{"compound": "GaAlO3", "space_group": "R-3, #148", "system": "(11-20) surface plane, film thickness 4.9 Å", "method": "revPBE+D3(BJ)", "remark": "doubtful: it includes the strain energy of another functional's geometry", "γ_surf [J/m2]": 2.04}
{"compound": "In3AlGa2P3As3", "space_group": "P31m, #157", "system": "(10-10) surface plane, film thickness 18.5 Å", "method": "r2SCAN meta-GGA", "remark": "doubtful: it includes the strain energy of another functional's geometry", "γ_surf [J/m2]": 0.48}
{"compound": "Cd4SSeTe2", "space_group": "Cm, #8", "system": "(010) surface plane, film thickness 8.8 Å", "method": "MACE-MPA-0+D3(BJ) (machine-learned potential)", "γ_surf [J/m2]": 0.34}
{"compound": "TiMoN2", "space_group": "P-3m1, #164", "system": "(10-10) surface plane, film thickness 4.9 Å", "method": "DFT (PBE)", "remark": "doubtful: it includes the strain energy of another functional's geometry", "γ_surf [J/m2]": 1.82}